Formula; System; Theory; Remark; Isotropic ⁷³Ge hyperfine constant [MHz]; ⁷³Ge axial hyperfine parameter b (defined by A∥ = a + 2b) [MHz]
germanium-I; substitutional vanadium impurity, at the measured lattice, charge -1, spin 1, about Td symmetry, nucleus: Ge with 4 Ge at 2.44 to 2.45 Å, 6.19 Å from the atom with the most spin, mean of 12 alike; PBEsol on HSE06 geometries; the isotropic part lacks core polarization; 0.70; 0.07